Calculated properties

LDA run on Ir2 Nb1 V1 (P4/mmm) (remark: doubtful: it includes the strain energy of another functional's geometry) finished: mixing energy relative to NbIr and VIr in the P4/mmm structure = 17.83 meV/atom